First-principles data

| formula | space group | system | functional | surface formation energy [J m-2] |
|---|---|---|---|---|
| NiPt | P-6m2 | (11-20) surface plane, 8.0 Å film | MEAM (force field) | 2.03 |
| WMo | Imma | (001) surface plane, 13.3 Å film | GGA-PBE | 3.06 |
| SnGeO4 | P21/c | (001) surface plane, 5.1 Å film | GGA-PBE | 1.14 |
| GaAl2P3 | I-4m2 | (100) surface plane, 5.8 Å film | GGA-PBE | 0.90 |